Crystal	Space group	Case	experiment	Theory	Remark	Result
trigonal SnSSe	P3m1, no. 156	substitutional N impurity at the S site (N_S) (site 2 of 3), site fraction 1/12	-	r2SCAN+D3(BJ)	-	computed electronic gap between occupied and empty levels 0.488 eV
trigonal CdZnSeTe	P3m1, no. 156	(11-20) face, d_slab = 4.3 Å	-	DFT-PBEsol	-	computed E_gap 2.40 eV
monoclinic copper germanium selenide (Cu2GeSe3)	Cc, no. 9	(010) face, d_slab = 5.9 Å	-	DFT-r2SCAN	-	electron work function 5.49 eV
HfZrSe4	I-4m2	neutral Hf vacancy, 30-atom cell	-	DFT-PBEsol	-	mean outward NN displacement Δr around the defect 0.006 Å; greatest distance moved by any host atom 0.189 Å
monoclinic TaNSe	P21/c, no. 14	(001) face, d_slab = 5.6 Å	-	DFT-PBEsol	-	computed lowest direct band-gap energy E_dir 0.592 eV
HfSn3S8	Cm	-	-	PBE+D3(BJ)	-	computed electronic gap between occupied and empty levels 0.197 eV
tetragonal Fe3Co2Al	P4/mmm, no. 123	neutral C interstitial (C_i), 24-atom host supercell	-	DFT-PBEsol	-	average DOS within approximately ±0.4 eV of the Fermi level 0.849 states/eV per atom; near-EF spin polarization -51.90 %; net spin magnetization integrated over the cell 38.42 μB
orthorhombic Cs2Ni3Se4	Fmmm, no. 69	-	-	HSEsol	-	computed E_gap 1.95 eV
hexagonal WVS4	P-6m2, no. 187	substitutional Ga impurity at the vanadium site (Ga_V), site fraction 1/4	-	PET-OMat-S (machine-learned potential)	doubtful: it includes the strain energy of another functional's geometry	substitutional energy 3.26 eV
trigonal MnFeTe2	P-3m1, no. 164	(11-20) face, d_slab = 4.1 Å	-	DFT-PBE	-	mean NN distance 2.672 Å; vertical distance between the film's topmost and bottommost nuclei 3.154 Å; shortest nearest-neighbor distance 2.671 Å
tetragonal TaIrCo2	P4/mmm, no. 123	neutral antisite Co on the Ta sublattice (Co_Ta), supercell size: 32 atoms, reference: pure elements	-	DFT-PBEsol	-	formation enthalpy 2.69 eV
rhombohedral GaZnInO4	R3m, no. 160	substitutional N impurity at the O site (N_O) (next to 1 Ga and 3 In), site fraction 1/16	-	MACE-MPA-0 (machine-learned potential)	-	substitutional energy 4.09 eV
cubic FePtNi6	Fm-3m, no. 225	substitutional Cu impurity at the Fe site (Cu_Fe), site fraction 1/4	-	DFT-PBEsol	-	substitutional energy 0.04 eV
hexagonal AuAg	P-6m2, no. 187	(11-20) face, d_slab = 7.3 Å	-	DFT-PBE	doubtful	average DOS within approximately ±0.2 eV of the Fermi level 0.351 states/eV per atom
GeSb2S2Te2	R3m	sheet, 1 layer	-	HSEsol	doubtful: the step to a band edge, which was taken from another method's bands, may not hold here	computed E_gap 0.32 eV
orthorhombic LuGaB4	Cmmm, no. 65	-	-	DFT-r2SCAN	-	largest normal-mode wavenumber at the simulation cell's Brillouin-zone center 978.2 1/cm
B2 nickel monoaluminide	Pm-3m, no. 221	-	-	DFT-PBEsol	-	average DOS within approximately ±0.2 eV of the Fermi level 0.422 states/eV per atom; average vF 6.964 10⁵ m/s
orthorhombic scandium niobate (ScNbO4)	Pmc21, no. 26	neutral vacancy on the Sc sublattice (V_Sc), 24-atom host supercell	-	optB86b-vdW	-	net spin magnetization integrated over the cell 3 μB; highest spin moment of any atom 0.454 μB
tetragonal ordered Ga0.5Al0.5N	P4/mmm, no. 123	(110) face, d_slab = 12.4 Å	-	HSE06@PBE	-	computed lowest direct band-gap energy E_dir 2.716 eV
tetragonal ordered Si0.25Ge0.75	P-4m2, no. 115	-	-	DFT-PBEsol	doubtful	mixing energy relative to Ge and Si in the Fd-3m structure 9.705 meV/atom
beta-tin silicon	I41/amd, no. 141	(110) face, d_slab = 21.9 Å	Si (Fd-3m): work function = 4.7 eV (single crystal, (110) face, clean reconstructed surface)	WC	-	electron work function 4.79 eV
trigonal Pt3In5Al	P3m1, no. 156	neutral vacancy on the In sublattice (V_In) (site 2 of 5), 36-atom host supercell	-	DFT-PBEsol	doubtful: the result may have an error that comes from the set-up or the analysis	mean outward NN displacement Δr around the defect -0.049 Å
rhombohedral In4NPAs2	R3m, no. 160	neutral vacancy on the As sublattice (V_As) (site 1 of 2), supercell size: 32 atoms, reference: pure elements	-	DFT-PBEsol	-	formation enthalpy 1.57 eV
rhombohedral TiBiScRuO6	R3, no. 146	-	-	WC	-	computed E_gap 1.08 eV
wurtzite SiGe	P63mc	(11-20) surface, 7.9 Å film, hydrogen-capped	-	DFT-r2SCAN	-	ionization energy 4.90 eV
1T-tin diselenide	P-3m1, no. 164	free-standing 2D crystal, 2 ML	SnSe2 (P-3m1): electron affinity = 5.18 eV (n-type)	HSEsol	-	electron affinity 5.27 eV
rhombohedral scandium aluminate (ScAlO3)	R32, no. 155	substitutional Ga impurity at the Al site (Ga_Al), site fraction 1/8	-	DFT-PBEsol	-	substitutional energy 2.85 eV
cubic palladium ditelluride (PdTe2)	Pa-3, no. 205	(001) face, d_slab = 9.8 Å	-	DFT-PBEsol	-	surface energy γ 0.43 J m-2
monoclinic ZrSi2N4	Pm, no. 6	-	-	DFT-PBEsol	-	ΔEf -1.14 eV per atom
hexagonal Co3Ga	P63/mmc, no. 194	-	-	DFT-PBEsol	-	average DOS within approximately ±0.2 eV of the Fermi level 1.311 states/eV per atom; near-EF spin polarization -78.11 %; highest spin moment of any atom 1.300 μB
trigonal ordered In0.5Ga0.5Sb	P3m1, no. 156	(11-20) face, d_slab = 4.4 Å	-	AM05	doubtful: it includes the strain energy of another functional's geometry	surface energy γ 0.34 J m-2
trigonal TiSn2Se6	P-3m1, no. 164	substitutional P impurity at the Se site (P_Se) (site 3 of 3), site fraction 1/24	-	PBE+D3(BJ)	doubtful	net spin magnetization integrated over the cell 1.036 μB; highest spin moment of any atom 0.059 μB